Simulation summary

Calculations on the (100) surface of BaNi2S4 [P21/m] (ending in Ba over 2 S, from the bulk band edges) with DFT-r2SCAN yield an ionization energy of 3.70 eV.
Calculations on the (010) surface of Li2ZnSnSe4 [Pc] (ending in LiZnSe2 over LiSnSe2, from the bulk band edges) with DFT-r2SCAN yield an ionization energy of 6.20 eV.
With DFT-HSE06, we obtain for α-Mo2ZrO8 (0001) (terminated by 3 O over 3 Mo, from the bulk band edges) an ionization energy of 9.88 eV.
Calculations on orthorhombic YOF (201) [Pnma, No. 62] (terminated by OF over O, from the bulk band edges) with DFT-HSE06 yield an ionization energy of 7.62 eV.
Calculations on the (01-15) surface of SmCuO2 [R-3m] (ending in half a plane of SmO2 over Cu, from the bulk band edges) with DFT-HSE06 (remark: 4f levels left out) yield an ionization energy of 5.93 eV.
Calculations on monoclinic C8H4O4Sn (10-1) [C2, No. 5] (terminated by O over HO, from the bulk band edges) with r2SCAN+rVV10 yield an ionization energy of 6.45 eV.
Calculations on monoclinic Ta2SrO6 (110) [C2/m, No. 12] (terminated by O over O and Ta, from the bulk band edges) with DFT-r2SCAN yield an ionization energy of 7.21 eV.
Calculations on triclinic C2H8Br3CuNO (011) [P-1, No. 2] (terminated by Cu over OH, from the bulk band edges) with DFT-HSE06 yield an ionization energy of 7.23 eV.
With DFT-HSE06, we obtain for inverse spinel Ga2CuO4 (101) [Imma, No. 74] (terminated by a half layer of Cu over Ga, from the bulk band edges) an ionization energy of 6.87 eV.
With DFT-HSE06, we obtain for the (112) surface of AlAsO4 [I-4] (ending in half a plane of O over AlAs, from the bulk band edges) an ionization energy of 11.56 eV.
With r2SCAN+rVV10, we obtain for monoclinic C9H4FeN2O4 (10-2) [P21/c, No. 14] (terminated by OH over H, from the bulk band edges) an ionization energy of 4.01 eV.
With r2SCAN+rVV10, we obtain for the (0001) surface of W2SeS3 [P-6m2] (ending in Se over W, from the bulk band edges) an ionization energy of 5.18 eV.